DFT results

## Ni at the Σ11 (113)[1-10] symmetric tilt grain boundary in fcc Rh, substituting for Rh, 1.19 solute atoms per nm²
LDA + Landauer transport results
remark: the same calculation in r2SCAN missed its lab check on pure metals' clean boundaries; what a magnetic solute adds depends strongly on the functional; the functionals differ on the solute's moment; may not be converged; its magnetic state is unsure
spin-up resistance-area product: 0.433 fΩ m²
RA of the spin-down channel alone: 0.433 fΩ m²

## Σ3 (111)[1$\bar{1}$0] symmetric tilt grain boundary of CsCl-structured RuAl with substitutional Co on Al sites, GB solute coverage = 1.62 atoms nm⁻²
PBEsol + Landauer transport results
remark: the same calculation in r2SCAN missed its lab check on pure metals' clean boundaries; what a magnetic solute adds depends strongly on the functional; may not be converged
spin-up resistance-area product: 3.70 fΩ m²
RA of the spin-down channel alone: 3.37 fΩ m²

## Σ3 (112)[1$\bar{1}$0] symmetric tilt grain boundary of CsCl-structured NiAl with substitutional Mn on Ni sites, GB solute coverage = 4.98 atoms nm⁻²
r2SCAN + Landauer transport results
remark: this method missed its lab check on pure metals' clean boundaries; what a magnetic solute adds depends strongly on the functional; may not be converged
spin-up resistance-area product: 0.570 fΩ m²
RA of the spin-down channel alone: 2.52 fΩ m²

## Mn at the Σ11 (113)[1$\bar{1}$0] STGB of Cu (fcc), Cu-site substitution, solute areal density 3.14 nm⁻²
LDA + Landauer transport results
remark: the same calculation in r2SCAN missed its lab check on pure metals' clean boundaries; what a magnetic solute adds depends strongly on the functional; may not be converged
spin-up resistance-area product: 0.173 fΩ m²
RA of the spin-down channel alone: 0.907 fΩ m²

## Co at the symmetric tilt GB in hcp Ru with boundary plane (20$\bar{2}$1) and tilt axis [1$\bar{2}$10], Ru-site substitution, solute areal density 1.39 nm⁻²
r2SCAN + Landauer transport results
remark: this method missed its lab check on pure metals' clean boundaries; what a magnetic solute adds depends strongly on the functional; the functionals differ on the solute's moment; may not be converged
spin-up resistance-area product: 1.02 fΩ m²
RA of the spin-down channel alone: 0.947 fΩ m²